Simulation summary

| Compound | Symmetry | System | Functional | Remark | Result |
|---|---|---|---|---|---|
| Y2Pd2In | P4/mbm | substitutional nickel on the palladium site, 1-in-12 replacement | vdW-DF-cx | doubtful: it includes the strain energy of another functional's geometry | substitution energy 0.90 eV |
| K2TlAsCl6 | R3 | neutral thallium self-interstitial, vs. pure elements, 30 atoms/cell | LDA | doubtful: it includes the strain energy of another functional's geometry | formation energy 1.26 eV |
| InB4Sb5 (100) surface | Imm2 | 7.5 Å slab | HSE12 | doubtful: this k-mesh is coarse for a metal | ionization potential 5.29 eV |
| Na2Cu2ZrS4 (010) surface | C2/m | 5.5 Å slab | GGA-PBEsol | - | electron affinity 3.31 eV |
| demicheleite-(I) (BiSI) | Pnma | neutral Bi vacancy, 24-atom cell | rev-vdW-DF2 | - | net spin moment of the cell 0.999 μB; largest spin moment on one atom 0.163 μB |
| MgPd5Ag4 | P4/mmm | - | r²SCAN+rVV10 | - | density of states within about 0.2 eV of the Fermi level 0.244 states/eV per atom |
| AuCu3-type UIr3 | - | - | MVS | - | density of states within about 0.2 eV of the Fermi level 1.393 states/eV per atom; mean Fermi velocity 2.463 10⁵ m/s |
| Ba6IrPt (11-20) surface | R-3 | 11.4 Å slab | optB88-vdW | - | work function 1.02 eV |
| Ti4CoCu3 (100) surface | I4mm | 10.7 Å slab | optPBE-vdW | - | density of states within about 0.2 eV of the Fermi level 0.875 states/eV per atom |
| BaTeS3 | Pnma | (001) surface, 22.0 Å film | WC | - | electron affinity 2.78 eV |
| In2Ga3AsSb4 (010) surface | Imm2 | 8.8 Å slab | HISS | - | electron affinity 4.00 eV |
| Hf3Zr2CN4 | R3m | - | HSE06 | - | density of states within about 0.4 eV of the Fermi level 0.238 states/eV per atom |
| ordered Ba0.75Sr0.25 (001) surface | Cmcm | 10.3 Å slab | HSE06 | - | density of states within about 0.2 eV of the Fermi level 0.998 states/eV per atom |
| RbHgBiBr6 (11-20) surface | P312 | 11.0 Å slab | mBEEF | doubtful: it includes the strain energy of another functional's geometry | surface energy 0.08 J/m2 |
| B2 RhIn | - | substitutional bismuth on the rhodium site, 1-in-16 replacement | HSE06 | - | substitution energy 4.56 eV |
| MgVGe | P4/nmm | - | LDA | - | density of states within about 0.4 eV of the Fermi level 0.550 states/eV per atom |
| cubic tantalum carbide | - | substitutional silver on the tantalum site, 1-in-27 replacement | r²SCAN | - | substitution energy 5.55 eV |
| ordered Hf1.5Zr0.5Se3 | R-3 | - | PET-MAD-S 1.6 (machine-learned potential) | - | shear modulus (Hill average) 46.47 GPa; Young's modulus (Hill average) 114.1 GPa; elastic constant C11 123.9 GPa; elastic constant C12 29.99 GPa; elastic constant C13 50.63 GPa; elastic constant C33 120.7 GPa |
| PdAu | Pmma | (100) surface, 7.0 Å film | GGA-PBEsol | - | density of states within about 0.2 eV of the Fermi level 0.948 states/eV per atom |
| CuHfP2 | P4/nmm | - | WC | - | elastic constant C33 226.8 GPa; elastic constant C44 66.98 GPa; Poisson's ratio (Hill average) 0.299; longitudinal speed of sound in a polycrystal 5.342 km/s; transverse speed of sound in a polycrystal 2.860 km/s; elastic Debye temperature 389.5 K |
| ordered Mg0.5Zn0.5Te (110) surface | I-42d | 11.1 Å slab | r²SCAN | - | surface energy 0.35 J/m2 |
| HfPd2Si2 | I4/mmm | - | HSE06 | - | calculated band gap 0.00 eV |
| KAsF6 | C2/m | - | HSE06 | - | lattice constant a 7.948 Å; lattice constant b 7.786 Å; lattice constant c 5.230 Å; density 2.910 g/cm³; mean distance to the nearest neighbour 1.869 Å; β of the conventional cell 126.5 ° |
| titanite-type CaAlTaO5 | - | substitutional mercury on the aluminum site, 1-in-4 replacement | SCAN+rVV10 | - | net spin moment of the cell 1 μB; largest spin moment on one atom 0.272 μB |